With r²SCAN, we obtain for Mn at the Σ3 (112)[1-10] symmetric tilt grain boundary in fcc Rh (substituting for Rh, 5.65 solute atoms per nm²) (remark: the solute's site lies off the boundary plane) a min. Mn-Rh interatomic distance, d_min of 2.63 Å, a min. Mn-Mn interatomic distance, d_min of 2.69 Å, a Bader charge q_B of the Mn impurity of 0.84 e, a normal expansion relative to the clean grain boundary of -0.03 Å and a m_Mn, magnetic moment of the Mn solute of 3.68 μ_B.

With r²SCAN, we obtain for an In atom (bonded to 5 O; to 6 O without the defect; 2.60 Å from the defect) at an O vacancy (charge +2; the missing O was bonded to 3 In and 1 Ga; nearest metals In at 2.1 Å, Ga at 2.2 Å, In at 2.3 Å, In at 2.6 Å and Ga at 3.4 Å) in amorphous In-Ga oxide (In:Ga = 1:1) (remark: not checked against measurements; a learned potential made the glass; without the cell's charged background, about 0.2 eV higher per unit of positive charge; with the core hole its sign may differ) a ΔE_B(In 1s, initial state) with respect to the pristine-film In average of 0.14 eV and an In 1s binding energy shift in the initial-state approximation, relative to the same atom without the defect of 0.45 eV.

Calculations on C on O's site in HfZrO4 in Pc (on the O site with 2 Hf + 2 Zr neighbours at a mean 2.19 Å, net spin 1 μB at charge +5 and 0 μB at charge +4) with DD-r²SCAN (remark: it has rearranged away from the named sites; one charge is never the lowest (negative U); an unsure charge correction; a lower structure may be missing; the host also self-traps holes; such values missed their lab check) yield a vertical emission energy for radiative hole capture at charge state +4 of 0.56 eV and a vertical optical transition energy for hole ionization at q = +5 of 3.80 eV.

Calculations on zirconium incorporated on the aluminum sublattice paired with a nitrogen self-interstitial (Zr_Al–N_i) in aluminum nitride AlN (charge -2, Cs symmetry, local vibrational mode: the highest of 3) with r²SCAN yield a harmonic frequency of 1084 cm^-1, a harmonic vibrational frequency (72-site supercell, single k-point) of 1074 cm^-1, a ν̃_harm (¹⁴N → ¹⁵N at the defect's N) of 1080 cm^-1 and a harmonic vibrational wavenumber after ¹⁴N → ¹⁵N isotopic substitution of one N atom 2.28 Å from the defect's N of 1057 cm^-1.

Calculations on a single Pt adatom on Nb(110) with RPBE (remark: the same calculation in r2SCAN+rVV10 missed its lab check on metal adatoms) yield an E_ads (vs. isolated atom, negative = bound) of -6.083 eV.

With r²SCAN+rVV10//rev-vdW-DF2, we obtain for CH3CHI adsorbed on Ru(0001) already carrying 2.9 PF3 adsorbates per square nanometre (1.02 nm² surface supercell) (remark: the same calculation in rev-vdW-DF2 missed its lab check on clean surfaces; an adsorbed state may be short-lived) a ΔE_form with CH4, HI and H2 gases as the energy reference of 1.92 eV and a weakening of adsorption relative to the clean surface (positive if weaker) of -0.01 eV.

Calculations on the gas-phase dissociative ionization e⁻ + La(NH2)(OiPr)2 → La(NH2)(OiPr) + OiPr⁺ (rearranged) + 2 e⁻ with ωB97M-V//ωB97X-D3(BJ) (remark: not checked against measurements) yield a reaction threshold energy from thermochemistry at 0 K of 10.38 eV.

Calculations on Ta self-diffusion along the Σ7 (321)[-111] symmetric tilt grain boundary in bcc Ta with GGA-PBEsol (remark: the same calculation in r2SCAN missed its lab check) yield a vacancy migration barrier along [-111] (Ta vacancy) of 1.00 eV and a vacancy migration barrier along [1-45] (Ta vacancy) of 1.19 eV.

Calculations on an O atom (bonded to 3 Ga; to 2 Ga and 1 Zn without the defect; 1.71 Å from the defect) at interstitial H (charge -1; as a hydroxyl; nearest metals Ga at 2.4 Å, Ga at 2.4 Å, Ga at 2.6 Å, Ga at 2.9 Å and Ga at 3.0 Å) in amorphous Ga-Zn-O with Ga:Zn = 2:1 with HSE06 on r²SCAN geometries (remark: such values missed their lab check; a learned potential made the glass; metals trap two of the electrons; includes a lasting rearrangement of the glass) yield a ¹⁷O quadrupole coupling constant (C_Q) of 3.26 MHz.

With r²SCAN+rVV10, we obtain for the reaction Ge-Se + H2 → Ge-H + H-Se of one molecule with one Ge-Se bond in GeSe glass (single 2.53 Å Ge-Se bond singled out for a low TS, attacked Ge center bearing 2 Se and 1 Ge, outgoing Se attached to 2 Ge with its other bond 99° from the one that breaks) (remark: barely checked against measurements; a learned potential made the glass; probably about 0.2 eV too low, to judge by coupled cluster on molecules; the highest of 2 saddles; a higher saddle may lie on the way) an energy of the transition state with respect to the separated reactants (free molecule and glass) of 0.85 eV and an E_a (from the molecule's lowest state next to the bond) of 0.83 eV.

Calculations on intact adsorbed Si2Cl6 on bare, unpassivated (10-10) GaN (surface concentration Γ = 1.01 nm⁻²) with r²SCAN on r²SCAN+rVV10 geometries (remark: partly dissociated, with a bond stretched by over 18%; at best metastable, as a reacted form is lower) yield an adsorption-induced vacuum level shift ΔE_vac (relative to the surface without adsorbate) of 0.07 eV.

Calculations on nitrogen incorporated on the oxygen sublattice paired with strontium incorporated on the hafnium sublattice (N_O–Sr_Hf) in o-HfO2 in Pca2_1 (charge 0, spin 1/2, on the O site with 3 Hf at a mean 2.10 Å, about C1 symmetry, nucleus: O with 3 Hf at 1.99 to 2.18 Å, 2.72 Å from the atom with the most spin) with HSE (remark: the electron may be partly the host's own) yield a p-projected spin magnetization within the atom's PAW sphere of 0.014 electrons.

Calculations on Ag on Ti's site at the top of the slip by 1/3[-12-10] on (10-10) in Ti in P63/mmc with r²SCAN (remark: this method probably overstates the magnetism) yield a distance between silver and its closest atom, for Ag on the site nearest the fault plane of 2.67 Å and a shortest bond length of Ag in the bulk-like region away from the fault of 2.875 Å.

With r²SCAN + T-matrix and Boltzmann transport, we obtain for chromium in an interstitial position (Cr_i) in gallium arsenide GaAs (+1 charge state with 5 unpaired e⁻, excluding scattering by free carriers) (remark: this method missed its lab check on dopants that give free carriers; the defect's scattering is probably a little low; leaves out scattering by the defect's spin or reorientation) a defect concentration for a 10% reduction in lattice thermal conductivity at 300 K of 1e+19 cm^-3 and a defect concentration for a 50% reduction in lattice thermal conductivity at 300 K of 1.7e+20 cm^-3.

With r²SCAN, we obtain for Sn diffusion along the coincidence interface of Cu(111) with Ta-terminated trigonal Ta2N(0001) (13:9 coincidence cell, rotation angle 13.9°, Ta2N strained by -1.2% and -1.2%) (remark: this method missed its lab check; an idealized interface) an excess energy of Sn on a substitutional site over the most favorable Sn configuration there of 0.00 eV and a relative energy of the substitutional Sn–vacancy pair on Cu sites, referenced to the most stable Sn state there of 0.18 eV.

With LAK on r²SCAN geometries, we obtain for a Ga atom (bonded to 5 O at 1.85 to 2.16 Å) in amorphous oxide with a metal composition of In:Ga:Zn = 1:4:1 (quenched sample no. 3, free of defects) (remark: such values missed their lab check; a learned potential made the glass) a ⁷¹Ga quadrupole coupling C_Q (eQV_zz/h) of -13.2 MHz.

With r²SCAN + spin-orbit coupling + a Boltzmann size-effect model, we obtain for D1a WNi4 (Fuchs–Sondheimer p = 0, no grain-boundary scattering, averaged over orientations) (remark: not checked against measurements; its bulk resistivity comes from a calculation that missed its lab check) a resistivity of a 5 nm wide square wire at 295 K of 59.3 μΩ·cm, a resistivity of a 10 nm wide square wire at 295 K of 44.7 μΩ·cm, a resistivity of a 20 nm wide square wire at 295 K of 37.5 μΩ·cm and a resistivity of a 50 nm wide square wire at 295 K of 33.4 μΩ·cm.

With HSE, we obtain for Li on Zn's site next to S on O's site in wurtzite ZnO in P63mc (in its lowest form at each charge) (remark: not checked against measurements) a relaxation volume for q = +1, E_F at the VBM of 11.5 Å3, a relaxation volume ΔV_rel of the +1 charge state, Fermi energy at the conduction band edge of 14.1 Å3, a rate of change of the formation energy with equibiaxial tensile strain in (001), charge +1, Fermi level at the top of the valence band of -143 meV/%, a minimum ∂E_form/∂ε over orientations, uniaxial tension along [100] with lateral relaxation, charge state +1, Fermi level at E_v of -48 meV/% and an upper limit over orientations of the formation energy vs. tensile strain slope, uniaxial stress along [100], charge +1, Fermi energy at the valence band edge of -36 meV/%.

Calculations on the gas-phase oxidative-addition pathway from PtCl2(CO)2 + HBr to PtHBrCl2(CO)2 with ωB97X-D3(BJ) yield an interatomic distance of the former Br–H bond in the product of 2.85 Å, a residual Br···H Mayer bond order in the product after cleavage of that bond of 0.00, a product Pt-Br bond length (bond formed by the reaction) of 2.45 Å, a Mayer's bond order for the new platinum-bromine bond in the reaction product of 0.75, a product Pt-H bond length (bond formed by the reaction) of 1.53 Å and a Mayer's bond order for the new platinum-hydrogen bond in the reaction product of 0.82.

With transition-state theory on RPBE//r²SCAN+rVV10, we obtain for the reaction NH3(g) + CH3* → NH2* + CH4(g) (exchange with a surface group; the molecule's H atom bonds to the surface group's C atom, and the rest of the molecule stays on the surface) at a surface Ga atom on GaN(10-10), clean except for one Sc in the nearest like top site not bonded to the site (with an H-terminated N neighbour, 1.32 nm² supercell) (remark: not checked against measurements; the barrier may be largely the molecule's release from another site) a log10 r (r in s⁻¹ per free site), from the gas phase at 1 Torr and 700 °C of -2.3, a log10 r (r in s⁻¹ per free site), from the gas phase at 1 Torr and 900 °C of -1.6, a log10 r (r in s⁻¹ per free site), from the gas phase at 1 Torr and 1100 °C of -1.1, a log10 of the surface reaction rate constant in s⁻¹, starting from the adsorbed state, at 700 °C of 4.6, a log10 of the surface reaction rate constant in s⁻¹, starting from the adsorbed state, at 900 °C of 6.0 and a log10 of the surface reaction rate constant in s⁻¹, starting from the adsorbed state, at 1100 °C of 7.0.

Calculations on the gas-phase dissociative electron attachment e⁻ + Se(NEt2)(OH) → Se(OH)⁻ + NEt2 with ωB97M-V//ωB97X-D3(BJ) (remark: not checked against measurements) yield a reaction threshold energy from thermochemistry at 0 K of 0.47 eV.

With DD-PBE0 on HSE06 geometries, we obtain for vanadium incorporated on the lanthanum sublattice in A-type La2O3 (charge 0, spin 1, about C3v symmetry, nucleus: O with 1 V at 1.97 Å and 3 La at 2.36 Å, 1.97 Å from the atom with the most spin) an isotropic part of the ¹⁷O hyperfine tensor of 0.85 MHz, an anisotropic ¹⁷O hyperfine coupling constant b (A∥ = a + 2b) of 2.75 MHz, a ¹⁷O quadrupole coupling constant of -2.45 MHz and a spin-up minus spin-down electron count in the atom's Voronoi cell of 0.052 electrons.

Calculations on an O atom (bonded to 2 In and 2 Zn; 3.91 Å from the defect) at an O vacancy (charge 0; the missing O was bonded to 3 In; nearest metals In at 1.9 Å, In at 2.0 Å, In at 2.5 Å, Zn at 3.0 Å and Zn at 3.1 Å) in amorphous In-Zn-O with In:Zn = 2:1 with HSE06 on r²SCAN geometries (remark: such values missed their lab check; a learned potential made the glass; the sign means little, as η is near 1) yield a ¹⁷O quadrupole coupling constant (C_Q) of 2.00 MHz.

With GGA-PBEsol, we obtain for the band of the Al-O stretch of OH bonded to two Al (mixed with the Al-O stretch of OH bonded to two Al and Ti; the lower in wavenumber of 2 such; one mode per cell) at the reacting site after the step O-SiMe3* + TiCl4 → O-TiCl3* + SiMe3Cl (earlier: SiMe3(NMe2) binds at O-H and loses NMe2 as HNMe2) on hydroxyl-terminated α-Al2O3(0001) (15.3 μ-OH/nm²) (1.4 nm² supercell) (remark: the product may have lower forms) an average interatomic distance in the bonds that stretch of 1.855 Å.

With r²SCAN+rVV10, we obtain for the band of the antisymmetric Mo-N stretch of NH bonded to two Mo and N (mixed with the skeletal bend at NH bonded to two Mo and N; Mo-N stretch of NH2 bonded to Mo and N; one mode per cell) at the reacting site after the step N2H4 → NHNH2* + H* (N2H4 dissociates at a bond to H) on bare Mo(110) surface (1.1 nm² supercell) (remark: such values missed their lab check in r2SCAN+rVV10; the product may have lower forms) a harmonic vibrational frequency of 388 cm^-1 and an ω_harm (D in place of H) of 355 cm^-1.

With r²SCAN with HSE06 band edges, we obtain for nickel incorporated on the aluminum sublattice (Ni_Al) in ordered Ga0.25Al0.75P in P-43m (atomically ordered alloy, growth limit most favourable to defect formation, nickel and aluminum chemical potentials of -0.66 and -1.19 eV, respectively, measured from the elements) (remark: the defect may not keep this charge in a larger cell; not checked against measurements) a formation energy at the VBM for charge state +3 of 2.81 eV and a formation energy at the VBM for charge state +2 of 2.15 eV.

Calculations on the etch step HF(g) → F (on 1 W) + H (on 1 N) (HF splitting its H-F bond, starting over W and N) on bare tetragonal W2N(001), of the β-Mo2N type (surface unit cell of 1.46 nm²) with r²SCAN+rVV10 (remark: the surface is metastable, as it has a lower form) yield a Bader charge on the reacting N atom in the transition state of -1.65 e, a Bader charge on the reacting W atom in the transition state of 1.16 e, a Bader charge on the reacting F atom in the transition state of -0.75 e and a Bader charge on the reacting H atom in the transition state of 0.63 e.

With GGA-PBEsol, we obtain for an adsorbed Ge monomer on ML 1T-PtSe2 (remark: not checked against measurements) an E_ads (vs. isolated atom, negative = bound) of -2.658 eV.

With HSE06-D3(BJ)//r²SCAN+rVV10, we obtain for the etch step *YF3 + HF(g) → *YF3-F + H (on 1 O), where F is shared with Y (HF splitting its H-F bond) on bixbyite Y2O3(111) with a fluorinated surface holding 9.3 F per nm² (1.94 nm² supercell) (remark: not checked against measurements; the surface has many forms, and lower ones may exist) an activation energy from the adsorbed state of 1.02 eV, a transition-state energy minus the sum of the isolated reactant energies of 0.22 eV and a backward activation energy E_a,b of 0.14 eV.

With r²SCAN, we obtain for an O atom (bonded to 1 In and 2 Zn; to 1 In and 3 Zn without the defect; 3.28 Å from the defect) at interstitial H (charge -1; as H on metal; nearest metals Zn at 1.7 Å, In at 1.9 Å, Zn at 2.9 Å, Zn at 3.4 Å and Ga at 3.5 Å) in amorphous oxide with a metal composition of In:Ga:Zn = 2:1:3 (remark: such values missed their lab check; a learned potential made the glass; usually not the lowest form at this charge; includes a lasting rearrangement of the glass) a ¹⁷O quadrupole coupling constant (C_Q) of 3.55 MHz and an asymmetry parameter η of the electric field gradient tensor of 0.66.

Calculations on silver interstitial migration in W in Pm-3n with PBEsol on r²SCAN geometries (remark: not checked against measurements) yield a formation energy of the highest transition state for Ag migration, referenced to bulk Ag of 9.71 eV.

Calculations on the etch step *GaCl + HCl(g) → *GaCl-Cl + H (on 1 Sb) (HCl splitting its H-Cl bond; once the site has reacted with 1 HCl) on GaSb(110) (clean surface) (1.58 nm² supercell) with r²SCAN+rVV10 (remark: not checked against measurements; a higher saddle may lie on the way; other bonds change too; the product isn't quite the equation's; the saddle covers only a later part of the step; the saddle covers only part of the step) yield a backward activation energy E_a,b of 0.61 eV.